First-principles data

crystal; space group; case; functional; remark; result
clean NiSi(010) surface (indexed in Pnma with b as the shortest axis); -; N atom (bonded to H and 2 C, and to Si of the surface) of intact adsorbed HNEt2, 0.89 nm⁻² coverage; r²SCAN+rVV10; "the thin slab distorts; the surface is metastable, as it has a lower form"; "N–H bond length 1.03 angstrom; N–C bond length 1.50 angstrom; N–Si bond length to the surface 1.95 angstrom; height above the topmost non-hydrogen atom of the adsorbate-free surface 1.8 angstrom"
Ag at the coincidence interface of Cu(111) with cubic (3C) SiC(111) terminated by Si; -; Γ = 1/0.72 atoms/nm², 13:9 interface supercell, twisted by 13.9°, SiC lattice strained -1.4% and -1.4%; r²SCAN; "this method missed its lab check; an idealized interface, with no sites tried inside the SiC; the conductor would break within itself first; includes a transfer of charge that parted faces wouldn't have"; "Rice-Wang ΔW_sep per solute, solute retained on the cleaved SiC surface (< 0 embrittling) -0.37 eV; solute-induced change in the work of separation per unit area, with the solute left on the SiC fracture surface -0.08 J m⁻²"
diamond cubic silicon; No. 227; H–C defect pair (H_i–C_Si), charge +1, C3v symmetry, atom: the defect's C, with 1 H and 3 Si as neighbours; r²SCAN; -; "highest local vibrational mode (LVM) frequency with only this atom allowed to move 861 cm-1; middle principal Einstein frequency of the atom with the rest of the lattice held fixed 600 cm-1; Einstein wavenumber along the softest principal axis (all other atoms fixed) 596 cm-1"
gas-phase dissociative electron attachment e⁻ + Si(SiMe3)F3 → SiF3 + SiMe3⁻; -; -; PBE0-D3(BJ)//ωB97X-D3(BJ); not checked against measurements; minimum energy thermochemically required for the reaction at 0 K 2.91 eV
alpha-Al2O3; R-3c; interstitial C, charge +1, spin 1/2, about C1 symmetry, nucleus: O with 1 C at 1.37 Å and 3 Al at 1.85 to 2.02 Å, 1.37 Å from the atom with the most spin; HSE06; this charge is never the stable one; "a_iso(¹⁷O) -6.07 MHz; ¹⁷O axial hyperfine parameter b with A∥ = a + 2b -13.8 MHz; ¹⁷O C_Q -5.78 MHz; η_EFG 0.71; Voronoi spin population of the atom 0.071 electrons; s-orbital spin population in the atom's PAW sphere 0.001 electrons"
bare W(110); -; "H2O adsorbed on a full inhibitor layer of methanesulfonic acid (bound by MeSO3H → CH3SO3* + ½ H2; 6.1 per nm²), 1.48 nm² cell"; r²SCAN+rVV10; includes a rearrangement of the surface; "adsorption-induced change in cell dipole moment, positive with the positive end outward -0.34 e Å; ΔΦ_ads 0.42 eV; ΔE_ZPE of adsorption 0.10 eV; entropy change on adsorption (harmonic approximation, 250 °C, 1 bar) -154 J/(mol K)"
SOCl2 on the bare CoSi2(111) surface, terminated by a complete Si-Co-Si trilayer; -; molecular adsorption, coverage 0.91 nm⁻²; rev-vdW-DF2; "not checked against measurements; at best metastable, as a reacted form is lower in r2SCAN+rVV10"; adsorption energy, negative when adsorption is favourable -0.64 eV
an isolated pair of neutral As and Xe atoms; -; lowest electronic state found; scalar-relativistic r²SCAN; -; "energy of the next electron configuration found above the lowest at 0.3 Å separation 0.96 eV; energy of the next electron configuration found above the lowest at 0.35 Å separation 0.36 eV; energy of the next electron configuration found above the lowest at 0.4 Å separation 0.86 eV; energy of the next electron configuration found above the lowest at 0.45 Å separation 0.97 eV; energy of the next electron configuration found above the lowest at 0.5 Å separation 0.21 eV; energy of the next electron configuration found above the lowest at 0.6 Å separation 0.52 eV"
Ni(tmeda)Cl2* + AlI2* → Ni(tmeda)Cl* + AlClI2* on the Al/Ni-terminated NiAl(110) surface; -; tmeda: tetramethylethylenediamine; r²SCAN+rVV10//rev-vdW-DF2; "this method puts whole depositions too far uphill; a pose with a barely broken bond is lower"; reaction energy with each species adsorbed separately -0.87 eV
amorphous Y2O3; -; reaction Y-O + HF → Y-F + H-O of one molecule with one Y-O bond, at one 2.19 Å bond picked as typical, with the attacked Y bonded to 6 O, and the leaving O to 4 Y at angles of 107°, 110° and 133° to the bond; PBE0-D3(BJ) on r²SCAN+rVV10 geometries; a learned potential made the glass; theoretical electronic gap of the cell at k = 0 before the gas molecule enters 5.94 eV
Sb adatom on a free-standing 1H-WS2 monolayer with two neighbouring V_S2 column vacancies, top and bottom S missing in each; -; in its adsorbed configuration; r²SCAN+rVV10; this method missed its lab check; atom–sheet distance, measured from the sheet's mid-plane 2.18 angstrom
A-type lanthanum oxide; -; vanadium on the La site; r²SCAN; -; "V site-projected magnetic moment inside the PAW augmentation sphere, defect charge +1 0.93 μB; V site-projected magnetic moment inside the PAW augmentation sphere, defect charge 0 1.81 μB; V site-projected magnetic moment inside the PAW augmentation sphere, defect charge -1 2.50 μB; V site-projected magnetic moment inside the PAW augmentation sphere, defect charge -2 2.83 μB; V site-projected magnetic moment inside the PAW augmentation sphere, defect charge -4 2.77 μB"
gas-phase oxidative-addition pathway from RhCl3 + H2 to RhH2Cl3; -; -; transition-state theory with Eckart tunneling on CCSD(T)//ωB97X-D3(BJ); "the same calculation in ωB97M-V missed its lab check on rates; a ground state's spin is unsure; one step's saddle wasn't found in DFT; a far lower saddle may exist; may be far slower at low pressure; another path may be far faster; its basis overbinds saddles with such heavy atoms, so the barrier is probably too low"; "log10 of the high-pressure-limit rate constant (cm³ molecule⁻¹ s⁻¹) at 100 °C -12.2; log10 of the high-pressure-limit rate constant (cm³ molecule⁻¹ s⁻¹) at 200 °C -12.0; log10 of the high-pressure-limit rate constant (cm³ molecule⁻¹ s⁻¹) at 300 °C -12.0; log10 of the high-pressure-limit rate constant (cm³ molecule⁻¹ s⁻¹) at 400 °C -11.9"
bixbyite-type In2O3(111) with 0.6 HCl per nm² adsorbed on the clean surface; -; 1.78 nm² surface cell; r²SCAN+rVV10; from a provisional projection; "mean H-O ICOHP for added H bonded to 1 O -9.32 eV; average covalent bond order ICOBI between H and O for newly added H bonded to 1 O 0.82"
Mn substituting for Sc at the Σ5 (210)[001] symmetric tilt grain boundary in L12 Al3Sc; -; 0.89 solute atoms/nm²; PBEsol + Landauer transport; "the same calculation in r2SCAN missed its lab check on pure metals' clean boundaries; what a magnetic solute adds depends strongly on the functional; may not be converged"; "specific resistance, ↑ spin channel only 3.56 fΩ m²; specific resistance of the spin-down channel 3.07 fΩ m²"
bare rutile SnO2(110); -; ordered monolayer of the thiol C12H26S (R-SH → RS* + H*, R = dodecyl, H* on a surface anion), coverage 4.66 molecules nm⁻², 2 per surface cell; BEEF-vdW on rev-vdW-DF2 geometries; "not checked against measurements; sensitive to the slab's thickness; the slab's gap closes, so charge may pass between its sides"; ΔE_rxn per molecule (vs uncoated surface + gas, negative if favourable) -1.48 eV
In-Ga-Zn oxide (amorphous, 10:1:1 metal atomic ratio); -; Zn atom (bonded to 4 O at 1.91 to 2.06 Å), defect-free, melt-quenched sample 3; r²SCAN; "such values missed their lab check; a learned potential made the glass; the sign means little, as η is near 1"; "⁶⁷Zn quadrupole coupling C_Q (eQV_zz/h) -18.8 MHz; quadrupolar asymmetry 0.94"
CuAu-ordered GaAlAs2; -; Cu on the Al site (Cu_Al), alloy with an ordered atomic arrangement; DD-RSH-CAM; "may be too deep; this method missed its lab check on levels"; PL FWHM (300 K, electron capture, initial charge -1) 0.21 eV
interstitial O in amorphous In-Ga-Zn oxide (In:Ga:Zn = 4:2:3); -; at a site where it rests at charge 0 as a peroxide ion, with O bonded to Zn at 1.91 Å, Zn at 2.05 Å, and O bonded to In at 2.13 Å, In at 2.28 Å, In at 2.52 Å, Fermi level at the conduction band minimum, against ½O2; DD-PBE0; "a learned potential made the glass; not checked against measurements, and a related check on crystals missed; one site in one model"; "defect formation energy, q = 0 0.68 eV; defect formation energy, q = -2 -0.58 eV"
reaction Ti(NH2)CpCl2* + H* → Ti(NH2)CpCl* + HCl* on N/Ti-terminated TiN(100); -; -; harmonic transition-state theory on rev-vdW-DF2; "this method missed its lab check on barriers; only an estimate, as no saddle converged; a reactant or product has no intact minimum"; "log10 of the forward rate constant in s⁻¹ at 200 °C, per site at unit coverages -14.0; log10 of the forward rate constant in s⁻¹ at 300 °C, per site at unit coverages -9.0; log10 of the forward rate constant in s⁻¹ at 400 °C, per site at unit coverages -5.5"
I + Ta system (two neutral atoms in free space); -; head-on impact, CM-frame energies, lowest electronic state obtained; scalar-relativistic PBE0; not checked against measurements; "distance of closest approach at 1000 eV 0.747 angstrom; distance of closest approach at 3000 eV 0.551 angstrom"
Ge dangling bond (backed by three O) with added H near the interface of nitrided GeO2 on Ge(001); -; at a depth of 5.1 Å in amorphous GeO2 from interface 1; r²SCAN; "one site in one model; shallow levels aren't counted; a lower structure may be missing"; charge state of lowest formation energy over the whole Ge band gap 0.00 e
InGaZnO4 with an amorphous structure; -; "O atom (bonded to 2 In and 1 Ga; 3.82 Å from the defect) at interstitial H (charge -1; as H on metal; nearest metals In at 1.8 Å, In at 1.8 Å, Ga at 2.7 Å, Ga at 3.1 Å and In at 3.2 Å)"; LAK on r²SCAN geometries; "such values missed their lab check; a learned potential made the glass; usually not the lowest form at this charge"; ¹⁷O quadrupole coupling C_Q (eQV_zz/h) 3.48 MHz
clean Mo(110) single-crystal surface; -; ordered monolayer of the thiol C6H5F9S (R-SH → RS* + ½ H2, R = 1H,1H,2H,2H-perfluorohexyl), coverage 3.58 molecules nm⁻², 1 per surface cell; r²SCAN+rVV10 on rev-vdW-DF2 geometries; not checked against measurements; "ΔE_rxn per molecule (vs uncoated surface + gas, negative if favourable) -3.10 eV; surface work function prior to functionalisation 4.76 eV"
van der Waals stack of 5 WS2 sheets in the order AbA, BaB, AcA, CbC, BcB; -; site order: bottom to top, uppercase = anion; LDA; not checked against measurements; "ΔV (electrostatic potential averaged over atomic sites, layer 2 − layer 1, counted from the bottom) 12.3 mV; ΔV (electrostatic potential averaged over atomic sites, layer 3 − layer 2, counted from the bottom) -78.0 mV; ΔV (electrostatic potential averaged over atomic sites, layer 4 − layer 3, counted from the bottom) -79.1 mV; ΔV (electrostatic potential averaged over atomic sites, layer 5 − layer 4, counted from the bottom) -13.1 mV"
amorphous In-Ga-Zn oxide (In:Ga:Zn = 2:1:1); -; "O atom (neighbours Zn at 1.99 Å (which has 4 O), In at 2.08 Å (5 O), In at 2.08 Å (5 O); 2.75 Å from the defect) at an O vacancy (charge 0; the missing O was bonded to 1 In and 2 Ga; nearest metals Ga at 1.6 Å, Ga at 1.6 Å, In at 2.1 Å, Zn at 3.2 Å and In at 3.2 Å)"; LAK with a full core hole on r²SCAN geometries; "such values missed their lab check; a learned potential made the glass"; "chemical shift of the O K absorption edge onset vs. the same atom with the defect absent -0.43 eV; O K-edge NEXAFS centroid shift referenced to the same atom without the defect -0.20 eV"
bare Pt(111); -; "reaction Hf(NMe2)4 → C8H23HfN4* + H* (by C-H scission; Hf(NMe2)4 = tetrakis(dimethylamido)hafnium) at a full inhibitor layer of bis(dimethylamino)dimethylsilane (bound by SiMe2(NMe2)2 → SiC6H17N2* + ½ H2; 1.2 per nm²), less one molecule per cell,, 1.67 nm² cell, gas at 10 Pa"; transition-state theory on optB88-vdW//r²SCAN+rVV10; "not checked against measurements; assumes that the H is carried off; with estimated vibrations"; "log10 of the net rate per site in s⁻¹ at 150 °C, ignoring competing reactions 0.2; log10 of the net rate per site in s⁻¹ at 250 °C, ignoring competing reactions 2.6; log10 of the net rate per site in s⁻¹ at 350 °C, ignoring competing reactions 3.9"
zincite (zinc oxide); -; Pd on the Zn site (Pd_Zn), spin state with total moment 2 μB for defect charge 0 and 1 μB for defect charge -1; HISS; such values missed their lab check; "vertical absorption energy for exciting an electron from the defect at charge -1 to the conduction band 1.70 eV; vertical emission energy for recombination of a valence band hole with the defect in charge state -1 1.76 eV"
Ruddlesden-Popper phase Ca2HfO4; -; stress-free, space group Pbca, the ideal Ruddlesden-Popper cell's axes a ≤ b; r²SCAN+rVV10; this method missed its lab check; "soft-mode frequency (E ∥ a) 100 cm-1; soft-mode frequency ω_s in the b direction 100 cm-1; soft phonon frequency for polarization along c 190 cm-1; soft-mode share of the a-axis lattice permittivity 0.11; soft-mode fraction of the ionic dielectric constant along b 0.11; soft-mode fraction of the ionic dielectric constant along c 0.21"
orthorhombic titanium disilicide; No. 63; H at an interstitial site (H_i); r²SCAN; -; "defect relaxation volume (216-site supercell) 3.4 Å3; shortest defect–Si distance 1.71 angstrom; QTAIM charge of the H defect atom -0.69 e"
one H substituting for O in amorphous In-Ga-Zn oxide (In:Ga:Zn = 2:3:1); -; average of 5 sites, each surrounded by 1 In + 2 Ga; HSE06; "a learned potential made the glass; not checked against measurements"; "energy change per H on filling the vacancy from H2 gas (negative if energy is released), charge state 0 when empty and +1 when filled, E_F = E_C -0.16 eV; energy change per H on filling the vacancy from H2 gas (negative if energy is released), charge state +2 when empty and +1 when filled, E_F = E_C -0.54 eV"
silanol-terminated SiO2(101) in the α-cristobalite structure, α_OH = 4.9 OH/nm² (single silanols only); -; "reaction O-Hf(C5H5)(NMe2)2* + H → O-Hf(C5H5)(NMe2)* + HNMe2 (ligand's removal by a hydrogen atom; following O-H* + HfCp(NMe2)3 → O-Hf(C5H5)(NMe2)2* + HNMe2; the grafted Hf is bonded to one O of the surface), 1.63 nm² surface cell"; transition-state theory on rev-vdW-DF2//r²SCAN+rVV10; "not checked against measurements; the surface has already gained unpaired spins"; "log10(k/s⁻¹) from the adsorbed state at 100 °C 10.0; log10(k/s⁻¹) from the adsorbed state at 200 °C 10.7; log10(k/s⁻¹) from the adsorbed state at 300 °C 11.1; log10(k/s⁻¹) from the adsorbed state at 400 °C 11.4"